{"formula": "Na3C26(BH4)2", "sg": "#1", "xc": "HSE06 hybrid DFT", "calculated band gap E_g [eV]": 0.00}
{"formula": "K7AgBiTa7O24", "sg": "R3m", "xc": "r2SCANh", "calculated band gap E_g [eV]": 2.35}
{"formula": "ordered Mg0.9375Zn0.0625S", "sg": "#111", "xc": "DD-r2SCANH with spin-orbit coupling", "calculated band gap E_g [eV]": 5.52}
{"formula": "Bi3Br4Mg2", "sg": "#143", "xc": "HSE06 hybrid DFT", "calculated band gap E_g [eV]": 0.32}
{"formula": "F2In2Mg6O18Sb2Zn5", "sg": "#82", "xc": "HSE06 hybrid DFT", "calculated band gap E_g [eV]": 3.37}
{"formula": "Al35EuN35O", "sg": "#156", "xc": "HSE06 hybrid DFT", "calculated band gap E_g [eV]": 2.13}
{"formula": "CdO6PbTe", "sg": "#149", "xc": "r2SCANh", "calculated band gap E_g [eV]": 2.09}
{"formula": "La23MoO48", "sg": "#6", "xc": "HSE06 hybrid DFT", "calculated band gap E_g [eV]": 1.92}